Calculations on CdAl₂SnAs₄ (space group I-42m) with r2SCAN+rVV10 yield a density of 4.83 g/cm³ and a cohesive energy of 3.45 eV/atom. With GGA-PBEsol, we obtain for Th₂Ru₂In (space group Cmmm) a density of 11.32 g/cm³, an energy above competing phases of 13 meV/atom and a states at Fermi level of 0.94 per eV per atom. With r²SCAN, we obtain for Ta3W8N18 (space group Amm2) a density of 12.05 g/cm³, an energy above competing phases of 64 meV/atom, a cohesive energy of 6.67 eV/atom and a states at Fermi level of 0.22 per eV per atom. Calculations on K₄W₃Mo₃O₂₀ (space group P2₁/m) with r2SCAN+U+rVV10 yield a density of 5.01 g/cm³ and an energy above competing phases of 31 meV/atom. With r²SCAN, we obtain for NaLa₃GeSe₃ (space group I4₁32) a density of 5.29 g/cm³, an energy above competing phases of 3 meV/atom and a cohesive energy of 4.90 eV/atom. Calculations on CsCa₈Ga₉Ta₂Si₆TeO₄₂ (space group P1) with r2SCANh yield a density of 4.61 g/cm³ and an energy above competing phases of 26 meV/atom. Calculations on BaZnSe₂ (space group Pnma) with r2SCAN+rVV10 yield a density of 5.40 g/cm³ and a cohesive energy of 3.91 eV/atom. Calculations on ThCo₂ (space group P6/mmm) with r2SCAN+rVV10 yield a density of 10.47 g/cm³, an energy above competing phases of 48 meV/atom, a cohesive energy of 5.46 eV/atom and a states at Fermi level of 0.97 per eV per atom. Calculations on MgNi₂O₄ (space group P4₁22) with r2SCAN+U yield a density of 4.92 g/cm³ and an energy above competing phases of 40 meV/atom. With r2SCAN+rVV10, we obtain for BiZnO₂Cl (space group P2₁/m) a density of 6.41 g/cm³, an energy above competing phases of 76 meV/atom and a cohesive energy of 3.74 eV/atom. Calculations on Ba7Ag8C32 (space group Pmmm) with r2SCAN+rVV10 yield a density of 4.64 g/cm³, an energy above competing phases of 34 meV/atom, a cohesive energy of 6.25 eV/atom and a states at Fermi level of 0.23 per eV per atom. Calculations on LiMgB3C3 (space group P6322) with r2SCAN+rVV10 yield a density of 2.39 g/cm³, an energy above competing phases of 32 meV/atom and a cohesive energy of 5.96 eV/atom. Calculations on Hf12C8Sb8Te (space group R-3m) with r²SCAN yield a density of 9.30 g/cm³, an energy above competing phases of 96 meV/atom, a cohesive energy of 6.24 eV/atom and a states at Fermi level of 0.33 per eV per atom. With r2SCAN+rVV10, we obtain for kyawthuite (bismuth antimonate) (space group C2/c) a density of 8.46 g/cm³, an energy above competing phases of -79 meV/atom and a cohesive energy of 4.34 eV/atom. Calculations on BaMo₄N₆ (space group Pmm2) with r²SCAN yield a density of 7.33 g/cm³, an energy above competing phases of -40 meV/atom, a cohesive energy of 5.59 eV/atom and a states at Fermi level of 0.15 per eV per atom. With r²SCAN, we obtain for TiSiS (space group P4/nmm) a density of 4.02 g/cm³, an energy above competing phases of 40 meV/atom, a cohesive energy of 5.16 eV/atom and a states at Fermi level of 0.22 per eV per atom. Calculations on Ba₂SrH₄Cl₂ (space group I4/mmm) with r²SCAN yield a density of 3.81 g/cm³, an energy above competing phases of 13 meV/atom and a cohesive energy of 3.42 eV/atom. With r2SCAN+U, we obtain for La₃Ga₂CrO₉ (space group C2) a density of 7.06 g/cm³ and an energy above competing phases of 2 meV/atom. Calculations on Ti₂W₃O₁₃ (space group C222₁) with r2SCAN+U yield a density of 6.07 g/cm³ and an energy above competing phases of 30 meV/atom. With r2SCAN+rVV10, we obtain for Co₂Al₂Te₅ (space group P6₃/mmc) a density of 5.74 g/cm³, an energy above competing phases of 98 meV/atom, a cohesive energy of 3.60 eV/atom and a states at Fermi level of 0.41 per eV per atom. With r²SCAN, we obtain for SrCaSn₂Se₂S₂ (space group I4/mmm) a density of 4.60 g/cm³, an energy above competing phases of 60 meV/atom, a cohesive energy of 4.07 eV/atom and a states at Fermi level of 0.00 per eV per atom. Calculations on B₂AsP (space group I-42d) with r2SCAN+rVV10 yield a density of 4.22 g/cm³, an energy above competing phases of 11 meV/atom and a cohesive energy of 5.09 eV/atom. Calculations on CaSn₂Te₃ (space group Immm) with r²SCAN yield a density of 5.59 g/cm³, an energy above competing phases of 24 meV/atom and a cohesive energy of 3.35 eV/atom. Calculations on rock salt scandium monophosphide with r2SCAN+rVV10 yield a density of 3.38 g/cm³, an energy above competing phases of -273 meV/atom, a cohesive energy of 5.59 eV/atom and a states at Fermi level of 0.10 per eV per atom. Experiment gives ScP (Fm-3m) a density of 3.28 g/cm³ (X-ray) and a cohesive energy of 1062 kJ/mol (heats of formation).